Relaxed structures from a DFT study of these cases:
- an N vacancy with added 2 H near the interface of Al2O3 on GaN(0001)
- an N vacancy near the interface of Al2O3 on GaN(0001)

They can include metastable forms and reference structures, such as a clean host or a free molecule. Learned potentials proposed many of the starting structures, and made any amorphous part.

A periodic cell (Al52Ga75H6N74O79, charge -2, net moment 1 μB), relaxed in HSE06:
286
Lattice="11.4785 0 0 -0.4415 11.47 0 -0.3313 -0.3754 23.6772" pbc="T T T"
N 7.867 5.499 0.029
N 0.798 10.09 0.03
N 8.746 2.457 0.105
N 2.53 4.005 0.064
N 10.959 4.786 0.112
N 6.969 8.558 0.147
N 6.546 0.172 0.23
N 0.338 1.687 0.178
N 4.757 6.27 0.153
N 1.689 7.066 0.238
N 3.913 9.367 0.181
N 10.051 7.836 0.279
N 9.162 10.891 0.274
Ga 5.165 1.484 0.674
Ga 2.16 2.192 0.694
Ga 7.361 3.74 0.676
Ga 4.319 4.472 0.739
Ga 2.55 10.627 0.745
Ga 10.482 3.01 0.773
Ga 1.23 5.246 0.795
Ga 9.583 6.006 0.804
Ga 6.562 6.752 0.774
Ga 3.485 7.573 0.817
Ga 0.348 8.357 0.836
Ga 5.674 9.829 0.834
Ga 10.971 11.339 0.803
Ga 8.307 0.731 0.856
Ga 8.693 9.085 0.888
N 2.114 2.192 2.646
N 5.189 1.443 2.652
N 10.505 2.972 2.71
N 7.401 3.73 2.661
N 4.323 4.493 2.681
N 1.233 5.261 2.717
N 9.616 6.017 2.741
N 6.538 6.789 2.723
N 3.442 7.562 2.741
N 2.544 10.62 2.698
N 10.956 11.373 2.736
N 8.293 0.692 2.774
N 0.355 8.33 2.759
N 8.728 9.092 2.804
N 5.653 9.854 2.761
Ga 3.433 0.937 3.343
Ga 5.643 3.218 3.333
Ga 2.559 3.973 3.34
Ga 6.51 0.186 3.374
Ga 0.358 1.702 3.365
Ga 8.731 2.489 3.378
Ga 10.955 4.753 3.403
Ga 7.847 5.498 3.369
Ga 4.766 6.272 3.359
Ga 1.675 7.032 3.405
Ga 10.064 7.799 3.405
Ga 6.962 8.567 3.417
Ga 3.87 9.353 3.379
Ga 0.799 10.108 3.41
Ga 9.184 10.884 3.412
N 2.582 3.954 5.247
N 6.517 0.178 5.314
N 3.43 0.925 5.288
N 0.345 1.698 5.309
N 8.731 2.465 5.32
N 5.653 3.216 5.28
N 10.946 4.75 5.327
N 7.84 5.513 5.31
N 4.76 6.29 5.298
N 1.67 7.04 5.321
N 10.063 7.8 5.344
N 3.87 9.357 5.317
N 0.783 10.107 5.341
N 6.969 8.586 5.352
N 9.185 10.878 5.351
Ga 4.312 4.492 5.924
Ga -0.082 -0.075 6.002
Ga 8.286 0.68 5.972
Ga 5.184 1.448 5.95
Ga 2.114 2.216 5.968
Ga 10.506 2.983 5.984
Ga 7.402 3.734 5.966
Ga 9.619 6.003 5.984
Ga 6.522 6.79 5.963
Ga 3.42 7.56 5.957
Ga 0.361 8.303 6
Ga 8.754 9.082 5.993
Ga 5.632 9.867 5.97
Ga 2.545 10.628 5.978
Ga 1.289 5.224 6.154
N 8.265 0.645 7.922
N 5.172 1.447 7.896
N 2.116 2.209 7.906
N 10.424 2.921 7.922
N 7.383 3.727 7.916
N 4.344 4.508 7.855
N 9.503 6.013 7.916
N 6.499 6.828 7.902
N 3.435 7.61 7.892
N 0.361 8.341 7.935
N 8.77 9.083 7.938
N 5.629 9.887 7.914
N 2.534 10.64 7.923
N -0.079 -0.067 7.951
Ga 8.691 2.428 8.546
Ga 5.601 3.232 8.519
Ga 2.459 4.155 8.45
Ga 4.722 6.299 8.489
Ga 6.974 8.617 8.518
Ga 3.854 9.37 8.542
Ga 6.489 0.199 8.569
Ga 3.407 0.956 8.565
Ga 0.35 1.738 8.598
Ga 7.776 5.53 8.565
Ga 1.693 6.953 8.579
Ga 10.096 7.747 8.579
Ga 0.784 10.093 8.596
Ga 9.197 10.881 8.573
Ga 10.789 4.718 8.68
H 0.337 6.019 8.69
H 0.849 4.091 8.923
N 4.762 6.336 10.422
N 6.451 0.264 10.53
N 3.383 0.926 10.533
N 8.709 2.442 10.494
N 5.615 3.254 10.46
N 7.766 5.542 10.54
N 10.049 7.753 10.548
N 6.973 8.683 10.456
N 3.842 9.381 10.488
N 9.201 10.894 10.527
N 0.322 1.651 10.612
N 2.628 3.99 10.55
N 0.784 10.028 10.572
N 10.764 4.738 10.704
N 1.695 7.044 10.65
Ga 1.185 5.198 10.964
Ga 2.107 2.243 11.142
Ga 7.375 3.72 11.056
Ga 4.357 4.574 11.082
Ga 6.479 6.889 11.072
Ga 3.466 7.593 11.104
Ga 8.767 9.113 11.077
Ga 5.608 9.932 11.072
Ga 8.256 0.667 11.178
Ga 5.097 1.542 11.188
Ga 10.443 2.915 11.173
Ga 0.327 8.234 11.245
Ga 2.521 10.615 11.188
Ga 9.484 6.033 11.306
Ga -0.517 11.286 11.27
H 8.298 0.61 12.721
O 1.099 4.979 12.848
O 6.56 7.427 12.841
O 7.312 3.352 12.892
O 4.808 4.819 12.942
O 3.886 7.534 12.912
O 9.059 8.978 12.925
O 5.305 10.022 12.896
O 4.684 2.01 13.001
O 1.834 2.376 13.01
O 10.407 2.941 13.136
O -0.26 10.706 13.088
O 2.543 10.831 13.085
O 8.973 6.162 13.172
O 0.19 7.843 13.186
Al 8.114 7.703 13.66
Al 5.614 3.352 13.76
Al 0.564 3.509 13.756
Al 5.278 8.41 13.808
Al 8.735 2.909 13.903
Al 4.033 6.094 13.924
Al 0.828 6.35 13.905
Al 4.13 10.908 13.968
Al 10.564 9.197 14.05
Al 1.122 11.124 14.276
Al 2.969 2.358 14.391
O 8.665 1.342 14.774
O 2.419 6.208 14.758
O -0.311 5.289 14.853
Al 9.326 5.767 14.919
O 6.96 8.638 14.869
O 5.562 0.476 15.003
O 4.141 3.612 15.009
O 4.242 9.437 14.996
O 5.071 6.884 15.087
O 9.615 7.651 15.129
O 3.107 0.726 15.191
O 0.448 0.771 15.174
O 6.658 2.986 15.245
O 8.959 4.048 15.188
O 0.718 9.627 15.236
O 9.455 10.261 15.217
O 1.422 3.116 15.316
Al 10.173 0.514 15.353
Al 7.038 1.182 15.591
O 7.514 5.957 15.711
Al 7.979 9.648 15.936
Al 6.493 7.343 16.133
Al 7.462 4.232 16.305
Al 4.52 0.846 16.493
Al 2.417 6.491 16.502
Al 0.677 1.99 16.597
Al -0.168 5.095 16.631
O 7.267 11.095 16.556
Al 4.343 3.959 16.731
Al 4.067 9.161 16.677
O 10.367 1.465 16.818
O 2.587 8.215 16.856
Al 0.974 9.092 16.884
O 9.724 5.847 16.987
O 0.756 6.503 16.95
Al 9.605 7.628 17.026
O 7.965 8.305 17.105
O 6.163 1.433 17.209
O 3.834 2.362 17.295
O 5.92 4.508 17.393
O 3.237 5.223 17.419
O 5.329 8.069 17.368
O 10.768 8.905 17.446
O 0.018 3.574 17.487
O 3.989 10.761 17.468
O 8.522 3.821 17.779
Al 9.591 2.465 18.003
Al 7.166 0.363 18.07
O 1.52 1.403 18.115
O 1.556 9.858 18.468
O 8.521 1.188 18.732
Al 9.066 5.364 18.7
Al 3.308 2.323 18.976
O 9.7 7.24 19.024
Al 5.073 7.688 19.077
Al 10.276 9.306 19.128
Al 1.538 -0.016 19.197
Al 5.895 4.641 19.214
O 2.144 3.684 19.345
O 5.921 10.804 19.253
O -0.624 11.027 19.31
Al 0.322 3.482 19.365
O 10.718 4.97 19.437
Al 2.935 5.327 19.37
O 4.653 6.021 19.426
O 3.749 8.826 19.425
O 8.691 10.132 19.368
Al 4.101 10.663 19.358
O 10.578 2.207 19.487
O 1.686 6.652 19.479
O 3.398 0.604 19.599
Al 1.947 8.457 19.649
Al 9.872 0.513 19.674
O 4.809 3.277 19.683
O 7.543 5.21 19.707
Al -0.188 6.673 19.81
O 6.5 8.106 19.944
Al 7.122 9.692 19.867
O 0.125 8.509 20.083
O 1.586 -0.278 21.13
O 6.743 2.105 21.333
O 0.543 3.637 21.296
O 3.057 5.134 21.295
O 3.985 10.628 21.318
O 9.324 0.638 21.403
O 3.402 2.284 21.54
O 5.813 4.781 21.52
O 10.783 6.32 21.548
O 2.048 8.664 21.466
Al 5.245 2.946 21.564
O 8.971 3.861 21.576
O 7.249 9.763 21.634
Al 3.167 0.457 21.677
Al 7.61 5.135 21.659
O 8.024 6.926 21.722
O 4.833 7.65 21.734
O 10.031 9.267 21.729
Al 0.485 9.598 21.768
Al 8.35 2.141 21.904
Al 2.24 3.646 21.86
Al 10.615 4.522 21.915
Al 6.637 8.075 21.896
Al 4.485 5.901 21.976
Al 3.67 9.012 22.011
Al 9.633 7.529 22.136
Al 8.772 10.483 22.136
H -0.022 1.287 22.837
H 6.253 -0.237 22.889
H 1.354 6.722 22.899
N 3.099 0.51 23.64
N 5.266 2.865 23.633
